## rock-salt NaCl (space group Fm-3m)
DFT-PBE results
longitudinal sound speed in the polycrystalline material: 4.502 km s⁻¹
transverse acoustic velocity v_T in polycrystalline form: 2.595 km s⁻¹
Θ_D (elastic): 301.5 K
experimental value: longitudinal speed of sound = 4.53 km/s (298 K), transverse speed of sound = 2.58 km/s (298 K, isotropic medium value), Debye temperature = 321 K (from elastic constants)